DFT results

Calculations on the reaction Bi (adatom) + Si (top layer) → Bi (top layer) + Si (adatom) (an adatom's exchange into the top layer) on 2×1 reconstruction of the clean Si(001) surface (lateral cell area of 2.36 nm²) with transition-state theory on RPBE//r2SCAN+rVV10 (remark: not checked against measurements) yield a log10 k (k in s⁻¹) at 400 °C of 3.3, a log10 k (k in s⁻¹) at 600 °C of 5.5, a log10 k (k in s⁻¹) at 800 °C of 6.9 and a log10 k (k in s⁻¹) at 1000 °C of 7.9.
Calculations on the etch step (*O)2SiF2 + Cl(g) → (*O)SiClF2 + *O• (Cl• breaking the Si-O back bond, from the Si side; once the site has reacted with 1 HF) on α-cristobalite SiO2(101) at a surface fluorine density of 4.9 nm⁻² (A = 1.63 nm² per surface cell) with transition-state theory on rev-vdW-DF2//r2SCAN+rVV10 (remark: r2SCAN+rVV10 missed its lab check on barriers; semilocal DFT tends to lower or remove radicals' barriers) yield a log10 of the surface reaction rate constant in s⁻¹ at 25 °C, from the adsorbed state of -8.5 and a log10 of the surface reaction rate constant in s⁻¹ at 250 °C, from the adsorbed state of 0.4.
Calculations on the reaction CH3* + H* → CH4(g) (recombinative desorption) at facing atoms of two dimer rows (Si-CH3 and Ge-H) on otherwise clean Si(001)(2×1) (lateral cell size 2.36 nm²) with transition-state theory on RPBE//r2SCAN+rVV10 (remark: r2SCAN+rVV10 missed its lab check on barriers; a bare dimer is flat rather than buckled in some state; a spin crossing wasn't calculated) yield a log₁₀ k at 400 °C (barrier crossing, k in s⁻¹) of -5.0, a log₁₀ k at 600 °C (barrier crossing, k in s⁻¹) of -0.8, a log₁₀ k at 800 °C (barrier crossing, k in s⁻¹) of 1.9 and a log₁₀ k at 1000 °C (barrier crossing, k in s⁻¹) of 3.7.
With transition-state theory on rev-vdW-DF2//r2SCAN+rVV10, we obtain for the reaction O-H* + ZrBr4 → O-ZrBr3* + HBr (first ligand exchange) on hydroxylated monoclinic HfO2(-111) surface bearing 2.3 terminal OH and 2.3 bridging OH per nm² (lateral cell size 1.31 nm²) (remark: r2SCAN+rVV10 missed its lab check on barriers; a barrierless path may exist; a higher saddle may lie on the way; a lower path may exist; other bonds change too; the products lie above the transition state) a base-10 logarithm of the forward reaction rate constant (s⁻¹) from the adsorbed complex at 100 °C of -1.7, a base-10 logarithm of the forward reaction rate constant (s⁻¹) from the adsorbed complex at 200 °C of 1.5, a base-10 logarithm of the forward reaction rate constant (s⁻¹) from the adsorbed complex at 300 °C of 3.6 and a base-10 logarithm of the forward reaction rate constant (s⁻¹) from the adsorbed complex at 400 °C of 5.1.
Calculations on the reaction SiH(NMe2)3 → SiH(NMe2)2* + NMe2* (dissociative adsorption) on bare α-Al2O3(0001) (lateral cell size 1.37 nm²) with transition-state theory on HSE06-D3(BJ)//r2SCAN+rVV10 (remark: r2SCAN+rVV10 missed its lab check on barriers) yield a base-10 logarithm of the forward reaction rate constant (s⁻¹) from the adsorbed complex at 100 °C of 5.4, a base-10 logarithm of the forward reaction rate constant (s⁻¹) from the adsorbed complex at 200 °C of 7.0, a base-10 logarithm of the forward reaction rate constant (s⁻¹) from the adsorbed complex at 300 °C of 8.0 and a base-10 logarithm of the forward reaction rate constant (s⁻¹) from the adsorbed complex at 400 °C of 8.7.
Calculations on the reaction NH3 → NH2* + H* (dissociative adsorption) on clean Ge(100)-p(2×2) with buckled dimers (lateral cell area of 1.28 nm²) with transition-state theory on rev-vdW-DF2//r2SCAN+rVV10 (remark: r2SCAN+rVV10 missed its lab check on barriers) yield a log10 of the surface reaction rate constant in s⁻¹, starting from the adsorbed state, at 400 °C of 4.3.
With transition-state theory on r2SCAN+rVV10, we obtain for the reaction N-H* + HfI4 → N-HfI3* + HI (first ligand exchange) on β-Si3N4(0001) with 6.0 NH2 and 6.0 NH per nm² (1.50 nm² cell) (remark: this method missed its lab check on barriers; a lower path may exist; the products lie above the transition state) a log10 of the surface reaction rate constant in s⁻¹, starting from the adsorbed state, at 100 °C of 6.0, a log10 of the surface reaction rate constant in s⁻¹, starting from the adsorbed state, at 200 °C of 7.3, a log10 of the surface reaction rate constant in s⁻¹, starting from the adsorbed state, at 300 °C of 8.2 and a log10 of the surface reaction rate constant in s⁻¹, starting from the adsorbed state, at 400 °C of 8.8.
With transition-state theory on r2SCAN+rVV10, we obtain for the reaction C2H5* + H* → C2H6(g) (recombinative desorption) at two bonded surface atoms (In-C2H5 and P-H) on otherwise unpassivated InP(110) surface (lateral cell area of 1.47 nm²) (remark: this method missed its lab check on barriers; a higher saddle may lie on the way) a log10 k (k in s⁻¹) at 400 °C of 0.9, a log10 k (k in s⁻¹) at 550 °C of 3.1 and a log10 k (k in s⁻¹) at 700 °C of 4.6.